## Sn2AsTe (R3m)
RPBE results
remark: on (0001)
E_pzc from RPBE: 0.05 V
double-layer capacitance (RPBE): 14.4 μF/cm²

## CuTe (P3m1)
RPBE results
remark: on (0001)
E_pzc from RPBE: 0.45 V
double-layer capacitance (RPBE): 13.2 μF/cm²

## Sn2SbTe (R-3m)
RPBE results
remark: on (0001)
E_pzc from RPBE: 0.01 V
double-layer capacitance (RPBE): 14.4 μF/cm²